First-principles data

B substituting for Si at the metastable form of the coincidence interface of C54 TiSi2(001) with N-terminated wurtzite AlN(000-1), substituting for Si 1.8 Å from the interface plane, one solute atom per 0.79 nm², matched at 4:9 surface cells, rotated by 0.1°, AlN strained by 2.5% and 1.9%, with a the shortest axis and c the longest / DFT (r2SCAN) (remark: not checked against measurements; an idealized interface, with no sites tried inside the AlN; the clean interface may be only metastable) / E$_{seg}$ relative to a substitutional site in bulk TiSi$_2$ (negative if bound) -1.03 eV
Cl substituting for Ti at the coincidence interface of C54 TiSi2(001) with bcc Ta(110), one solute atom per 1.18 nm², matched at 6:15 surface cells, rotated by 10.7°, Ta strained by 1.6% and 0.2%, with a the shortest axis and c the longest / DFT (r2SCAN) (remark: not checked against measurements; an idealized interface, with no sites tried inside the Ta) / ΔE$_{seg}$ for the lowest-energy segregation site, bulk TiSi$_2$ substitutional reference (negative = attractive) -3.75 eV
Cl substituting for Si at the coincidence interface of C54 TiSi2(001) with two sheets of graphene, one solute atom per 0.59 nm², matched at 1:4 surface cells, rotated by 0.1°, graphene strained by -2.8% and -3.4%, with a the shortest axis and c the longest / RPBE+D4 (remark: not checked against measurements; an idealized interface, with no sites tried inside the graphene) / ΔE$_{seg}$ for the lowest-energy segregation site, bulk TiSi$_2$ substitutional reference (negative = attractive) -2.57 eV
Al_Si at the (113) twin boundary in C54 TiSi$_2$, 1 solute atom per 0.72 nm², axes chosen with a < b < c / DFT (r2SCAN) (remark: not checked against measurements) / ΔE$_{seg}$ for the lowest-energy segregation site, bulk TiSi$_2$ substitutional reference (negative = attractive) -0.69 eV